Calculated properties

formula  space group  case  functional  average volume per atom [A^3/atom]
Fe2Co3PtNi2  Pmmm  (001) biaxial strain, ε = -3%  CHGNet 0.3.0 (machine-learned potential)  11.5